Computed values

r2SCAN gives TaNbPt6 (space group Pmm2) a V/N of 15.6 Å^3/atom.
PET-OMat-S (machine-learned potential) predicts that Sn5Ge5Si6 (space group Cm) has a ΔHf of 0.14 eV atom⁻¹.
HSE12+SOC predicts that the Ga2PSb(11-20) surface (space group P3m1) (10.2 Å thin film) has a calculated minimum direct energy gap of 1.620 eV.
LDA gives Ag3VS3Se (space group R3m) a V/N of 24.3 Å^3/atom.